an O vacancy near the interface of orthorhombic Hf0.5Zr0.5O2(100) on amorphous Al2O3, 1.3 Å into the amorphous Al2O3 from interface 1, at a site bonded to 3 Al
functional: HISS
remark: one site in one model; a metastable level in HSE06; the same calculation in HSE06 missed its lab check
defect charge transition energy (+1/0) above the valence band edge of orthorhombic Hf0.5Zr0.5O2: 4.02 eV